Computed values

crystal & system & functional & remark & ⁷¹Ga QCC (C_Q) [MHz] \\
\hline
amorphous InGaZnO4 & Ga atom (bonded to 5 O; 3.54 Å from the defect) at an O vacancy holding one H (charge -1; as H on metal; the missing O was bonded to 2 In, 1 Ga and 1 Zn; nearest metals In at 2.1 Å, Ga at 2.1 Å, Zn at 2.2 Å, In at 2.3 Å and Zn at 3.3 Å) & HSE06 on r2SCAN geometries & such values missed their lab check; a learned potential made the glass; it may ionize in a larger cell; metals trap two of the electrons, and in HSE06 such forms are almost never as stable as charge +1 & -15.0 \\